- a free-standing (001) film of 6 cation layers cut from monoclinic (P21/c) ZrO2, with 1 × (3 O replaced by 2 N) on each face per 27 Å² cell: one-shot HSE06 on r²SCAN+rVV10 orbitals and geometries (remark: not checked against measurements; the k-mesh can miss a band edge) E_vac − E_VBM averaged over both surfaces 7.31 eV, electron affinity referenced to the mean vacuum level of the two surfaces 3.00 eV, calculated band gap (counting any surface states) 4.31 eV
- MoBr4* dissociation to MoBr3* + Br* on I/Mo(110) with 5.3 I atoms/nm², 1.12 nm² cell: optB88-vdW//rev-vdW-DF2 (remark: the same calculation in rev-vdW-DF2 missed its lab check on clean surfaces' barriers; the layer rearranges into a higher form than its reference, and a lower one may exist; the barrier may be too high, as the path starts above the reactants' lowest state; the barrier may be too low, as DFT didn't follow the whole path) forward activation barrier from the adsorbed reactant 1.19 eV, reverse reaction barrier with respect to separately adsorbed products 1.94 eV